crystal & symmetry & case & theory & result & lab value \\
\hline
GaCo₃Ti₂ & P3̄m1 & - & DFT (r2SCAN) & shear modulus G 104 GPa; Young's modulus E 262 GPa & - \\
PbO & Ibam & - & DFT (r2SCAN) & enthalpy of formation -1.24 eV per atom & PbO (phase not stated): formation enthalpy = -217.32 kJ/mol (298.15 K) \\
Nb₅S₈F₂ & R3m & scheme: MBD-FI, parts: layers & HSE06 without dispersion (on r2SCAN+rVV10's structures) & HSE06 interlayer binding energy without van der Waals correction -1.3 meV Å⁻² & - \\
PbTi₃C₂ & P6₃/mmc & - & DFT (r2SCAN) & B0 157 GPa & - \\